Computed values

Crystal & Space group & Functional & net spin moment [μB per atom] \\
\hline
CaNa3Si8 & No. 115 & r2SCAN & 0.00 \\